Formula & Symmetry & Case & Theory & Result \\
\hline
Cs2GeCl2F2 & Pnma & (201) surface & r2SCAN+rVV10 & surface energy γ 0.20 J m⁻² \\
NbMnB4 & P6/mmm & - & PBEsol & lowest principal resistivity ρ_min at room temperature (phonon scattering only) 12.16 uOhm cm; average phonon-limited current spin polarization -12 %; absolute value of the average spin polarisation of the phonon-limited current 12 %; maximum spin polarization of the phonon-limited current over all directions 35 % \\
Li2NiPt3 & P-62m & - & r2SCAN & maximum local moment m_max 0.94 Bohr magnetons; μ0M 0.16 T; magnitude of the spin polarisation of the Fermi-level density of states 21 %; magnetic energy difference ΔE = E_other − EFM (lowest-energy other order) 8 meV per magnetic atom \\
NbV2 & Fd-3m & - & PBEsol & calculated density 7.32 g cm⁻³; decomposition energy (negative if stable) 13 meV atom⁻¹; DOS at the Fermi level 1.84 per eV per atom \\
Pd2Cu3 & P4/m & - & r2SCAN & lowest principal value of ρe-ph at room temperature from the r2SCAN functional 2.54 uOhm cm \\
LiAgInAlSe4 & I-4 & - & HSE06+D3 & net magnetization 0.00 μ_B/atom \\
LiHfCdB3 & P-3m1 & - & phonons alone in r2SCAN, at 300 K & electronic mean free path ℓ at room temperature calculated with r²SCAN 11.4 nm \\
Tc4Os4CN & R-3m & - & r2SCAN & bulk modulus 390 GPa \\